First-principles data

At the ωB97M-V//r²SCAN+rVV10 level, the etch step *Hf + *NH2 + HF(g) + NH3(g) → *Hf-F + NH3(g) + NH3(g) (HF turning NH2 into NH3, with NH3 as the proton's relay) on aminated monoclinic HfO2(001), with 3.8 bridging NH2 and 3.8 bridging OH per nm² (1.06 nm² surface cell) (remark: not checked against measurements; a better way to the gas may need less; the surface is metastable, as it has a lower form) shows a desorption energy of the two gaseous products together of 1.70 eV.

At the PBEsol level, H at the Σ7 (321)[-111] symmetric tilt grain boundary in fcc Rh (1.23 solute atoms per nm²) (remark: the same calculation in r2SCAN missed its lab check) shows a ΔE_seg of the lowest-energy segregation site vs. the most stable bulk Rh site (negative = favourable) of -0.26 eV.